1. reactant complex of the gas-phase abstraction Mo(PhEt)2 + CH3 → Mo(cyclo[C(CHCH3)CHCHCHCHCH])(PhEt) + CH4, doublet; PhEt: ethylbenzene: ωB97X-D3(BJ) entropy with respect to the infinitely separated reactants (298 K, 1 bar) -98.1 J/(mol K), sum of Hirshfeld charges on the atoms of the first reactant 0.00 e, Nα − Nβ on the first reactant fragment 0.02
2. pre-reaction complex of the gas-phase protolysis SnCl4 + CH3C(O)OH → Sn(CH3C(O)O)Cl3 + HCl, singlet: ωB97X-D3(BJ) entropy with respect to the infinitely separated reactants (298 K, 1 bar) -144.2 J/(mol K), sum of Hirshfeld charges on the atoms of the first reactant -0.15 e
3. pre-reactive complex for gas-phase ligand exchange between ScCl3 and BBr3 to form ScBrCl2 and BBr2Cl, singlet: ωB97X-D3(BJ) entropy with respect to the infinitely separated reactants (298 K, 1 bar) -147.8 J/(mol K), sum of Hirshfeld charges on the atoms of the first reactant -0.31 e
4. initial complex formed between W(NH2)3Cl2 and NH3 in the gas phase before protolytic cleavage to W(NH2)4Cl and HCl, doublet: ωB97X-D3(BJ) entropy with respect to the infinitely separated reactants (298 K, 1 bar) -151.6 J/(mol K), sum of Hirshfeld charges on the atoms of the first reactant -0.22 e, Nα − Nβ on the first reactant fragment 1.00
5. reactant complex for gas-phase oxidative addition of HF to Ru(CO)3 to give RuHF(CO)3, singlet: ωB97X-D3(BJ) entropy with respect to the infinitely separated reactants (298 K, 1 bar) -120.8 J/(mol K), sum of Hirshfeld charges on the atoms of the first reactant -0.16 e
6. ligand-exchange intermediate for WH3F3(g) + BH3(g) → WH4F2(g) + BH2F(g), singlet, with both the old and the new bonds: ωB97X-D3(BJ) entropy with respect to the infinitely separated reactants (298 K, 1 bar) -158.5 J/(mol K), bond length d_W–B of the additional bond between the two reacting species 2.58 angstrom, W-B MBO (additional reactant–reactant bond) 0.19, sum of Hirshfeld charges on the atoms of the first reactant 0.15 e
7. product complex in the Co(PF3)4 + H2O abstraction channel of the gas-phase CoH(PF3)4 + OH reaction, doublet: ωB97X-D3(BJ) entropy with respect to the infinitely separated reactants (298 K, 1 bar) -93.6 J/(mol K), bond length d_Co–O of the additional bond between the two reacting species 2.75 angstrom, Co-O MBO (additional reactant–reactant bond) 0.15, sum of Hirshfeld charges on the atoms of the first reactant 0.07 e, Nα − Nβ on the first reactant fragment 0.96
8. intermediate of the gas-phase silylation Hf(N(CH3)2)4 + SiHCl3 → Hf(N(CH3)2)3(SiCl3) + HN(CH3)2, singlet, whose only reacting bonds are the old Hf-N and the new H-N, off the path: ωB97X-D3(BJ) entropy with respect to the infinitely separated reactants (298 K, 1 bar) -202.0 J/(mol K), bond length d_Hf–Cl of the additional bond between the two reacting species 2.75 angstrom, sum of Hirshfeld charges on the atoms of the first reactant 0.11 e
9. post-reactive complex in the gas-phase reaction of AlHF2 with H2 to give AlH2F and HF, singlet: ωB97X-D3(BJ) entropy with respect to the infinitely separated reactants (298 K, 1 bar) -103.6 J/(mol K), sum of Hirshfeld charges on the atoms of the first reactant -0.07 e
10. the product complex of the gas-phase protolysis Hf(CH3O)4 + HI → Hf(CH3O)3I + CH3OH, singlet: ωB97X-D3(BJ) entropy with respect to the infinitely separated reactants (298 K, 1 bar) -140.9 J/(mol K), sum of Hirshfeld charges on the atoms of the first reactant 0.09 e
11. reactant complex of the gas-phase abstraction Ni(Me-amd)2 + OH → Ni(CH3NC(CH3)NCH2)(Me-amd) + H2O, doublet; Me-amd: N,N'-dimethylacetamidinate: ωB97X-D3(BJ) entropy with respect to the infinitely separated reactants (298 K, 1 bar) -142.5 J/(mol K), bond length d_Ni–O of the additional bond between the two reacting species 1.81 angstrom, Ni-O MBO (additional reactant–reactant bond) 1.03, sum of Hirshfeld charges on the atoms of the first reactant 0.28 e, Nα − Nβ on the first reactant fragment 0.97
12. the reactant complex of the gas-phase ligand exchange Cu(iPr-amd) + SiH(CH3)3 → CuH + Si(CH3)3(N(C(CH3)(NCH(CH3)2))(CH(CH3)2)), singlet; iPr-amd: N,N'-diisopropylacetamidinate: ωB97X-D3(BJ) entropy with respect to the infinitely separated reactants (298 K, 1 bar) -163.5 J/(mol K), bond length d_Cu–Si of the additional bond between the two reacting species 2.42 angstrom, Cu-Si MBO (additional reactant–reactant bond) 0.49, sum of Hirshfeld charges on the atoms of the first reactant -0.02 e
13. reactant complex of the gas-phase protolysis Sc(Me-amd)3 + H2O2 → Sc(Me-amd)2(OOH) + HMe-amd, singlet; HMe-amd: N,N'-dimethylacetamidine, Me-amd: N,N'-dimethylacetamidinate: ωB97X-D3(BJ) entropy with respect to the infinitely separated reactants (298 K, 1 bar) -182.4 J/(mol K), sum of Hirshfeld charges on the atoms of the first reactant -0.05 e
14. initial complex formed between MoCl4 and H2O2 in the gas phase before protolytic cleavage to Mo(OOH)Cl3 and HCl, triplet: ωB97X-D3(BJ) entropy with respect to the infinitely separated reactants (298 K, 1 bar) -149.0 J/(mol K), sum of Hirshfeld charges on the atoms of the first reactant -0.12 e, Nα − Nβ on the first reactant fragment 1.97
15. ligand-exchange intermediate for IrHF5(g) + AlH3(g) → IrH2F4(g) + AlH2F(g), quartet, whose only reacting bonds are the old Ir-F and the new Al-F: ωB97X-D3(BJ) entropy with respect to the infinitely separated reactants (298 K, 1 bar) -102.6 J/(mol K), bond length d_F–Al of the additional bond between the two reacting species 1.88 angstrom, F-Al MBO (additional reactant–reactant bond) 0.52, sum of Hirshfeld charges on the atoms of the first reactant -0.12 e, Nα − Nβ on the first reactant fragment 2.02
16. the reactant complex of the gas-phase abstraction Rh(EtCp)(CO)2 + Br → Rh(cyclo[C(CHCH3)CHCHCHCH])(CO)2 + HBr, doublet: ωB97X-D3(BJ) entropy with respect to the infinitely separated reactants (298 K, 1 bar) -121.3 J/(mol K), bond length d_Rh–Br of the additional bond between the two reacting species 2.72 angstrom, Rh-Br MBO (additional reactant–reactant bond) 0.69, sum of Hirshfeld charges on the atoms of the first reactant 0.42 e, Nα − Nβ on the first reactant fragment 0.71